DFT results

Compound	Space group	Case	Theory	Remark	Result
isolated system of one neutral iodine atom and one neutral cesium atom	-	lowest-energy state found, zero impact parameter, as a function of c.m. collision energy	scalar-relativistic ωB97M-V	not checked against measurements	minimum internuclear distance at a collision energy of 1000 eV 0.754 angstrom; minimum internuclear distance at a collision energy of 3000 eV 0.539 angstrom
clean Rh(111) surface	-	O atom (bonded to C, and to 2 Rh of the surface) of intact adsorbed acetone, adsorption density 1.01 nm⁻²	RPBE ΔSCF on r2SCAN+rVV10 geometries	-	O 1s binding energy (referenced to the Fermi level, calibrated to one measured line) 530.50 eV
α-Al2O3(0001) slab with a fluorinated surface holding 15.3 F per nm²	-	ligand transfer F* + HCOOH → HCOO* + HF, which hands HCOO to a top Al atom (originally bonded to 3 O and 3 F), 1.37 nm^2 surface supercell	r2SCAN+rVV10	the ligand ends on another atom	zero-point energy correction to the reaction energy, from separated reactants to separated products -0.08 eV
AlRu	Pm-3m, No. 221	isolated [100] wire in vacuum, 1.17 nm in diameter,, 24-atom Al12Ru12 repeat unit	r2SCAN	this method missed its lab check on elements' work functions; magnetic here, unlike the bulk, perhaps spuriously	work function Φ 4.42 eV
isolated system of one neutral yttrium atom and one neutral cesium atom	-	lowest state identified, spin-unrestricted SCF	scalar-relativistic ωB97M-V	unlike r2SCAN's	net number of unpaired electrons at 0.6 Å 2; net number of unpaired electrons at 1.3 Å 4; net number of unpaired electrons at 1.4 Å 2; net number of unpaired electrons at 1.5 Å 2; net number of unpaired electrons at 1.6 Å 2
Mo	Im-3m, No. 229	under (112)[11-1] shear, all other stress components relaxed	r2SCAN	-	change in volume when sheared to 1.4% strain 0.0 %; change in volume when sheared to 3.5% strain 0.1 %; change in volume when sheared to 7% strain 0.2 %; change in volume when sheared to 10.5% strain 0.5 %; change in volume when sheared to 14% strain 0.9 %; change in volume when sheared to 17.5% strain 1.3 %
gas-phase ion-pair formation e⁻ + SiH2(OMe)2 → SiH2(OMe)⁺ + OCH3⁻ + e⁻	-	-	B2GP-PLYP-D3(BJ)//ωB97X-D3(BJ)	not checked against measurements	thermodynamic threshold energy at 0 K 10.45 eV
ScSi	Cmcm, No. 63	-	r2SCAN + defect scattering theory	not checked against measurements; it's magnetic in only some functionals	Δρ0 per at.% excess Sc, Si-vacancy-compensated, dilute limit 95.4 μΩ cm
W	-	diffusion of the Si_W-V_W complex, path: the lowest for long-range travel	RPBE	-	Em 1.81 eV
Mn at the (11-22)[1-100] symmetric tilt grain boundary in hcp Ru	-	substituting for Ru 1.2 Å from the boundary plane, one solute atom per 0.95 nm²	r2SCAN	this method missed its lab check	segregation energy relative to a substitutional site in bulk Ru (negative = favorable segregation) -0.11 eV
chlorine at the Σ3 (112)[1-10] symmetric tilt grain boundary in fcc copper	-	one impurity atom per 0.63 nm²	r2SCAN	not checked against measurements	surface segregation energy from a substitutional site in bulk Cu, solute left at its as-cleaved site (negative if bound) -3.54 eV
Si(110) surface with each topmost Si atom capped by one hydrogen atom	-	SiCl4 adsorbed, simulation cell cross-section 1.25 nm²	rev-vdW-DF2//r2SCAN+rVV10	not checked against measurements	adsorption energy for molecular (undissociated) adsorption, negative if favorable -0.30 eV